First-principles data

orthorhombic BiCa$_5$Si$_2$ (Fmmm, no. 69), neutral calcium-site vacancy (VCa) (9-fold site), periodic cell with 32 atoms / PBEsol / D(E) averaged from about 0.4 eV below to about 0.4 eV above E$_F$: 0.323 states/eV per atom
trigonal O$_2$Sn$_3$Sr$_9$ (P-3m1, no. 164), antimony replacing tin (SbSn) (site 2 of 2), sublattice concentration 1/6 / PET-OMat-S (machine-learned potential) / energy of substitution: -0.41 eV
orthorhombic Cl$_3$FK$_2$V (Immm, no. 71) / r2SCAN (remark: not the ground state) / atomic volume: 23.4 Å3/atom
SrNiGe3 (I4mm), Co substituting for Ni, 1 in 5 / r2SCAN / unit-cell edge length a: 4.358 Å / lattice constant c: 9.977 Å / average distance from the dopant site to its 5 nearest neighbors: 2.348 Å / ΔV/V (per-atom volumes): -0.258 %
trigonal InSSbSe$_2$ (P3m1, no. 156), two-dimensional (2D) nanosheet, 2-layer stack / r²SCAN+D3(BJ) / electron band mass: 0.20 m_0
rhombohedral BaF$_6$Os (R-3m, no. 166), (11-20)-oriented surface, 7.5 Å thin film / r²SCAN+rVV10 / ionization potential (IP): 5.49 eV
trigonal N$_3$Ti$_2$Zr (P-3m1, no. 164) / PBEsol / D(E) averaged from about 0.4 eV below to about 0.4 eV above E$_F$: 0.377 states/eV per atom
Zr6FeAs2 (P-62m) / HSE06 / compression modulus: 133 GPa